Computed values

compound	space group	case	method	remark	result
wurtzite cadmium selenide	-	titanium interstitial (Ti_i), in the growth that favours it most, with chemical potentials relative to the elements of -1.28 eV for Ti	r²SCAN+rVV10 with HSE06 band edges	a lower state may be missing; not checked against measurements	E_f(q = +2, E_F = E_VBM) -0.49 eV; midgap formation energy 1.10 eV
Cu (copper)	#225	chlorine interstitial (Cl_i), under 1 bar of Cl2, if no compound forms	RPBE on rescaled r²SCAN geometries	not checked against measurements; the small cell strains the interstitial, raising its energy	log10 of the equilibrium concentration of dissolved Cl in atoms per host atom at 100 °C -58.4; log10 of the equilibrium concentration of dissolved Cl in atoms per host atom at 400 °C -34.4; log10 of the equilibrium concentration of dissolved Cl in atoms per host atom at 800 °C -23.3
CO adsorbed on Al-terminated Al3Ta(110)	-	-	rev-vdW-DF2	-	shortest C–Ta bond length between adsorbate and surface 2.08 Å; C-O bond length of the adsorbed species 1.18 Å
H2S on the bare surface of amorphous InGaZnO4	-	coverage 0.86 per nm², intact	r²SCAN+rVV10	not checked against measurements; one small patch, and a learned potential made the glass; at best metastable, as a reacted form is lower in r2SCAN+rVV10	adsorption energy E_ads (negative = exothermic) -0.91 eV
dissociation step *CH3NH2 → *CH3 + *NH2 on the (111) facet of Mo	-	-	rev-vdW-DF2	this method missed its lab check	activation energy (E_a) relative to the adsorbed reactant state 1.53 eV; E_a,app (from the gas-phase reactant) 0.27 eV
methylated amorphous SiO2 with 2.8 Si-CH3/nm² and 1.4 OH/nm² (model of SiOCH)	-	isopropoxodimethylaluminium adsorbed, 1.45 nm² cell	r²SCAN+rVV10	one patch of a glass that a learned potential made; the slab may have a lower form	change in the cell's dipole moment on adsorption (positive if its positive end points outward) 0.15 e Å; ZPE correction to the adsorption energy 0.16 eV; ΔS_ads (harmonic, 250 °C, 1 bar) -266 J/(mol K)
the gas-phase dissociative electron attachment e⁻ + MoOF3 → MoF3⁻ + O	-	-	B2GP-PLYP-D3(BJ)//ωB97X-D3(BJ)	not checked against measurements; a ground state's spin is unsure	thermochemical reaction threshold ΔE(0 K) 4.97 eV
bare Rh(111) slab	-	S atom (bonded to H and C, and to 2 Rh of the surface) of intact adsorbed BuSH, coverage 1.01 per nm²	RPBE ΔSCF on r²SCAN+rVV10 geometries	not checked against measurements; at best metastable, as a reacted form is lower	core-level S 2p3/2 binding-energy shift (relative to S bonded to H and C in gaseous BuSH, after adding the adsorbate-free surface's work function) -0.09 eV
amorphous In-Ga-Zn oxide (In:Ga:Zn = 4:1:1)	-	In atom (bonded to 5 O; to 4 O without the defect; 3.41 Å from the defect) at interstitial H (charge -1; as a hydroxyl; nearest metals Zn at 2.5 Å, In at 2.8 Å, In at 2.8 Å, Ga at 3.0 Å and Ga at 3.1 Å)	r²SCAN	not checked against measurements; a learned potential made the glass; it may ionize in a larger cell; metals trap two of the electrons, and in HSE06 such forms are almost never as stable as charge +1; without the cell's charged background, about 0.2 eV higher per unit of positive charge; with the core hole its sign may differ	In 1s binding energy shift in the initial-state approximation, relative to the In mean in the pristine film -0.04 eV; initial-state indium 1s core-electron binding energy minus that of the same atom without the defect 0.00 eV
an isolated pair of neutral Be and Zn atoms	-	lowest electronic state found, relative to the separate atoms	scalar-relativistic r²SCAN	not checked against measurements	pair interaction energy at an interatomic distance of 0.35 Å 681.8 eV; pair interaction energy at an interatomic distance of 0.4 Å 491.6 eV; pair interaction energy at an interatomic distance of 0.45 Å 364.1 eV; pair interaction energy at an interatomic distance of 0.5 Å 272.8 eV; pair interaction energy at an interatomic distance of 0.6 Å 154.9 eV; pair interaction energy at an interatomic distance of 0.7 Å 90.28 eV
β-Si3N4(0001) with mixed OH/NH termination (6.0 and 6.0 groups per nm², respectively)	-	reaction O-H* + Hf(NMe2)4 → O-Hf(NMe2)3* + HNMe2 (Hf(NMe2)4 = tetrakis(dimethylamido)hafnium) at a full inhibitor layer of (dimethylamino)trimethylsilane (bound by SiMe3(NMe2) + H* → SiC3H9* + C2H7N; 2.0 per nm²), 1.50 nm² cell	optB88-vdW//r²SCAN+rVV10	not checked against measurements; the slab has a lower form	final-state energy with products adsorbed, relative to reactants at infinite separation 0.00 eV; overall energy change of reaction from isolated reactants to isolated products -0.12 eV
S vacancy filled by NH2 in a freestanding 2H-WS2 monolayer	-	-	rev-vdW-DF2	a lower bound, as the guest's own compounds aren't counted; not checked against measurements	formation energy of the neutral defect under W-rich conditions, with N from N2 gas and H from H2 gas 0.46 eV; formation energy of the neutral defect under S-rich conditions, with N from N2 gas and H from H2 gas 1.71 eV